At the GW (G0W0 from HSE06) level, Y6ScAlN8 (P2/m) shows a calculated band gap of 1.17 eV.

According to DFT (PBEsol), AuAg2In4 (No. 12) has a bulk modulus of 73 GPa.

At the HSE06 hybrid DFT level, Mg8SSe7 (P3m1) (-4.5% biaxial strain in the (0001) plane) shows an electron effective mass of 0.22 electron masses.

According to TPSS, Ti3Ta2NbGe4 (Amm2) (+2% biaxial strain in the (001) plane) has a density of states within about 0.2 eV of the Fermi level of 0.372 states/eV per atom.

At the DFT (PBEsol) level, ZrIn2Ga (No. 139) shows a calculated band gap of 0.00 eV.

According to HSE06 hybrid DFT, Ga4AlBP4Sb2 (Cm) (on the lattice of Ga4AlBAs4Sb2) has a calculated smallest direct gap of 1.187 eV and a hole mass (harmonic mean over directions) of 0.178 m_e.

According to WC, Pt7Pd (No. 225) has a density of states within about 0.2 eV of the Fermi level of 1.879 states/eV per atom.

According to HSE06 hybrid DFT, HfCr3C2N2 (No. 166) (remark: not the ground state) has a density of states within about 0.2 eV of the Fermi level of 0.276 states/eV per atom, a spin polarisation near the Fermi level of 83.22 % and a largest spin moment on one atom of 2.739 μB.